DFT results

CrNbS4 [Cmmm], +1% uniaxial strain along [001]; GGA-PBEsol; longest distance from Cr to its first shell of neighbours: 2.352 Å; mean transverse strain: -0.247 %
MoCrN2 [Pmm2, #25]; GGA-PBE; longest distance from Cr to its first shell of neighbours: 2.087 Å
CrReO4 [Immm, #71], +2.25% strain applied along the [001] axis; GGA-PBE; longest distance from Cr to its first shell of neighbours: 2.164 Å; mean transverse strain: -0.319 %